DFT results

[DFT-r2SCAN] CuS3ScSn (space group P21/m): hole mass (along b) = 1.1 m_e, hole mass (at 2° from [101]) = 6.8 m_e, hole mass (at 5° from [10−1]) = 18 m_e